DFT results

Formula	System	Functional	Remark	C_Q(¹⁷O) [MHz]
InGaZnO₄ (amorphous, low density, 5.24 g/cm³)	O atom (bonded to 1 In and 3 Zn; 2.67 Å from the defect) at an O vacancy (charge +2; the missing O was bonded to 3 In and 1 Zn; nearest metals In at 2.4 Å, In at 2.6 Å, Zn at 2.8 Å, In at 3.2 Å and Zn at 3.3 Å)	LAK on r2SCAN geometries	such values missed their lab check; a learned potential made the glass; includes a lasting rearrangement of the glass	-2.25